When Hg5O2 (P-1, triclinic) (temperature: 600, doping: 20) is calculated with r²SCAN, the calculated band gap of the band structure used (negative for band overlap) is 0.04 eV. When ordered Sn0.5Ge0.5I2 (P21, monoclinic) (temperature: 300, doping: 20) is calculated with r2SCAN's bands with HSE06+D3's correction to the gap (without spin-orbit coupling), the calculated band gap of the band structure used (negative for band overlap) is 1.59 eV.